Task: estimate the ωB97M-V/C-PCM//B3LYP-D4 result for the aqueous cleavage of the Sn-O bond of Sn(OH)3-OIn(OH)2(H2O) (a cluster model of an oxide of In, Ga, Zn or Sn, such as IGZO or ITO) by HF (3 further explicit waters, etchant at 1 mol/L, a path on which the metal first binds the new group) (remark: this method missed its lab check; the change with temperature is unreliable; the metal has fewer neighbors than in many solids, so may react far more easily than its film; the metal may hold too few waters; ωB97M-V's barriers on metals are below measured ones; forms with a further bridge, which can be much lower, were left out).
Answer: log10 of the reaction rate per bond in 1/s from the Eyring equation at 80 °C with 1 M etchant 4.3

Q: What does RPBE//rev-vdW-DF2 give for CO(a) → C(a) + O(a) over the Co/Si-terminated CoSi(100) facet (remark: not checked against measurements; the surface itself rearranges)?
A: The surface reaction energy ΔE, each adsorbate in its own cell is 2.04 eV.